First-principles data

compound & system & functional & remark & result \\
\hline
acetone adsorbed on hydroxylated α-Al2O3(0001), with 15.3 bridging OH per nm² & coverage 0.73 per nm², intact & r2SCAN+rVV10 & not checked against measurements & adsorption energy, negative when adsorption is favourable -0.64 eV \\
benzotriazole adsorbed on Si(111), with one H on each top Si atom & coverage 0.87 per nm², intact & HSE06-D3//r2SCAN+rVV10 & not checked against measurements & adsorption energy, negative when adsorption is favourable -0.54 eV \\
AlMe2Cl adsorbed on amorphous SiO2 with 4.1 F per nm² & coverage 0.69 per nm², intact & r2SCAN+rVV10 & not checked against measurements; one small patch, and a learned potential made the glass; counts from the monomer, though the vapour can be largely dimers; the surface is metastable, as it has a lower form; at best metastable, as a reacted form is lower in r2SCAN+rVV10 & adsorption energy, negative when adsorption is favourable -0.71 eV \\
SiH2(NEt2)2 adsorbed on bare anatase TiO2(101) & coverage 0.52 per nm², intact & r2SCAN+rVV10 & not checked against measurements; partly dissociated, with a bond stretched by over 18%; at best metastable, as a reacted form is lower in r2SCAN+rVV10 & adsorption energy, negative when adsorption is favourable -1.33 eV \\
Mo(CO)₆ on hydroxylated m-HfO₂ (-111) with 2.3 on-top OH, 2.3 bridging OH and 2.3 co-adsorbed H₂O molecules per nm² & coverage 0.76 per nm², intact & RPBE-D3//r2SCAN+rVV10 & not checked against measurements & adsorption energy, negative when adsorption is favourable -0.48 eV \\
HBr adsorbed on fluorinated monoclinic ZrO2(-111), with 18.0 F per nm² & coverage 0.75 per nm², intact & ωB97M-V//r2SCAN+rVV10 & not checked against measurements; the surface is metastable, as it has a lower form & adsorption energy, negative when adsorption is favourable -0.39 eV \\
H$_2$ adsorbed on Mo(110) with a precoverage of 12.5 CO nm⁻² & 1.12 nm² cell & optB88-vdW//rev-vdW-DF2 & the same calculation in rev-vdW-DF2 missed its lab check on clean surfaces & surface binding energy of the adsorbate, E$_b$ (negative if bound) -0.06 eV \\
H$_2$O on GaN(0001) carrying F at a 3:4 ratio to the top Ga atoms & coverage 0.95 per nm², intact & ωB97M-V//r2SCAN+rVV10 & not checked against measurements; the slab has an unscreened polarization field; a bond of the surface opens & adsorption energy, negative when adsorption is favourable -1.85 eV \\
Si(OEt)4 adsorbed on fluorinated wurtzite ZnO(10-10), with 11.9 F per nm² & coverage 0.50 per nm², intact & HSE06-D3//r2SCAN+rVV10 & not checked against measurements; the surface is metastable, as it has a lower form; a bond of the surface opens & adsorption energy, negative when adsorption is favourable -1.66 eV \\
surface-adsorbed cyclo-CH(SiI$_3$)CHCHCHCH on Si-terminated, (10$\bar{1}$1)-oriented hexagonal MoSi$_2$ & - & RPBE//rev-vdW-DF2 & the same calculation in rev-vdW-DF2 missed its lab check & surface binding energy of the adsorbate, E$_b$ (negative if bound) -0.10 eV; formation energy (gas-phase reference states: HI, SiH$_4$, CH$_4$, H$_2$) 4.78 eV \\
cyclo[CH$_2$CH$_2$CH$_2$CH$_2$CH$_2$] adsorbate on the Ni-terminated δ-Ni$_2$Si(100) facet (axes b < a < c) & - & r2SCAN+rVV10//rev-vdW-DF2 & the same calculation in rev-vdW-DF2 missed its lab check & surface binding energy of the adsorbate, E$_b$ (negative if bound) -0.80 eV; E$_{form}$ using CH$_4$ gas and H$_2$ gas as references 3.13 eV \\
AlCl₃ adsorbed on NH₂/NH₃-terminated AlN(0001), 3 NH₂ and 1 NH₃ per 4 top Al atoms & coverage 1.00 per nm², intact & ωB97M-V//r2SCAN+rVV10 & not checked against measurements; the slab has an unscreened polarization field; counts from the monomer, though the vapour can be largely dimers & adsorption energy, negative when adsorption is favourable -2.52 eV \\